DFT results

Task: estimate the rev-vdW-DF2 result for GaBiI [P3̄m1].
Answer: volume 32.5 Å³ per atom

Q: What does PBEsol give for CuAu-ordered GaAlN₂ (-3% [001] uniaxial strain)?
A: The static permittivity is 9.3.

Task: estimate the PBE result for corundum-type Ti2O3 [R-3c] (-1% biaxial strain in the (10-10) plane).
Answer: lattice constant c 13.88 Å, density 4.573 g/cm³, mean distance to the nearest neighbour 2.010 Å, shortest distance from O to its first shell of neighbours 2.007 Å, longest distance from O to its first shell of neighbours 2.083 Å and strain normal to the (10-10) plane 0.952 %
Experiment gives unstrained Ti2O3 (corundum type, R-3c) a = 5.148, c = 13.63 Å. Experiment gives unstrained Ti2O3 (corundum, R-3c) a density of 4486 kg/m³ (calculated density).

Q: What does PBEsol give for NbMo [Cmmm] (+1.8% shear strain between [010] and [001])?
A: The density of states within about 0.2 eV of the Fermi level is 0.601 states/eV per atom, the mean Fermi velocity is 7.806 10⁵ m/s, the energy relative to the unstrained cell is 2.102 meV/atom and the shear stress is 2.289 GPa.

Task: estimate the LDA result for diamond (C) (remark: without LO-TO splitting).
Answer: top optical phonon 1323 cm⁻¹
Experimentally, it has a highest zone-centre phonon of 1332 cm⁻¹ (diamond, single crystal, Raman).

Q: What does PBEsol give for GeSiN₂O [Cm] (+1.5% [100] uniaxial strain) (remark: doubtful)?
A: The hole mass (harmonic mean over directions) is 2.723 m_e.

Q: What does PBE give for CsCdF₃ [Pm3̄m]?
A: The calculated smallest direct gap is 4.961 eV.

Q: What does PBEsol give for Ti₂MoMn [P2/m]?
A: The energy of formation is -0.07 eV per atom.